1. Ru(0001) with one hcp-bound O atom per four top-layer Ru atoms (2×2 periodicity), I atom (bonded to 3 Ru of the surface; one of 3 alike) of reacted SiI4 (split into ISi (on O and Ru) and 3 × I (on Ru)), adsorbed at an areal density of 0.99/nm²: r²SCAN+rVV10 (remark: other products may be lower) minimum adsorbate–substrate bond length d(I–Ru) 2.70 Å, maximum I–Ru bond distance to the substrate 2.84 Å, height along the surface normal, measured from the adsorbate-free slab's topmost heavy atom 1.1 Å